DFT results

Within DFT-PBEsol, an ordered alloy formed by replacing 1 out of every 16 Ru atoms with V in Ru (space group P6₃/mmc, hexagonal) (neutral Ru₁₅V supercell, space group P-6m2, uniaxial tension along [0001], all other stress components relaxed) (remark: not checked against measurements; earlier instabilities weren't tested; the pure host has one before its peak) is found to have an ideal tensile strength (ITS, first local maximum in true stress) of 44.3 GPa, a critical engineering strain εc at peak tensile stress of 11.2 % and a Δσ_ideal/σ_ideal(pure host) of -7.0 %.